Simulation summary

Crystal, Space group, Method, Incompressibility [GPa], lab value
monoclinic ScZr3C3, C2/m, r2SCAN+rVV10, 149, -
orthorhombic InVO4, -, r2SCAN+rVV10, 88, bulk modulus 69 GPa (CrVO4-type)
rhombohedral NiCoO2, R-3m, r2SCAN, 208, -
Nb8PdSi2Sb4, I-42m, r2SCAN, 159, -
hexagonal OsAl2, P6_222, r2SCAN, 206, -
monoclinic V3WO10, Pm, r2SCAN, 101, -
orthorhombic WMo, Cmme, PBEsol, 302, -
SrCoSi, P4/nmm, PBEsol, 41, -
trigonal Ca2Tb2Se5, P-3m1, r2SCAN+rVV10, 38, -
trigonal Pt3Ga2Si4, P-3m1, r2SCAN, 159, -
Fe2Co3Ga, P-3m1, r2SCAN, 206, -
Cs3AgTe, Pnma, r2SCAN+rVV10, 9, -
orthorhombic Sc4Se3SCl4, Cmm2, r2SCAN+D4, 29, -
cubic MgZrZn4, F-43m, r2SCAN, 94, -
Sr2MgCdAs2Se, R3m, r2SCAN, 50, -
hexagonal GeSi, P-6m2, r2SCAN+rVV10, 86, -
hexagonal Mo2ZnN, P6_3/mmc, PBEsol, 236, -
trigonal Ti2TcNiCuGa, P3m1, r2SCAN, 177, -
Pt11Ge6, Imm2, r2SCAN, 186, -
cubic double perovskite Ba2YNbO6, -, r2SCAN, 148, -
Rb2Ba4Nb11O22, I4/mmm, r2SCAN, 136, -
orthorhombic MgB4, Pnma, r2SCAN, 165, -
tetragonal Sr2SF2, I4/mmm, r2SCAN+rVV10, 61, -
rhombohedral RbHfAsS, R3m, r2SCAN, 52, -
tetragonal Zr2Co5GeB2, P4/mbm, r2SCAN, 202, -
Zr2PO2, P-3m1, r2SCAN, 179, -
monoclinic Ta2Mo2O11, C2/m, r2SCAN+rVV10, 89, -
monoclinic Mn2As2O7, P2_1/c, r2SCAN, 87, -
cubic CoGa, P2_13, PBEsol, 179, -
InMo3O6, P1, r2SCAN, 55, -
tetragonal Ti2Ru8AlSi5, P4/mmm, r2SCAN, 269, -
monoclinic Cu15Se8, P2_1, r2SCAN, 73, -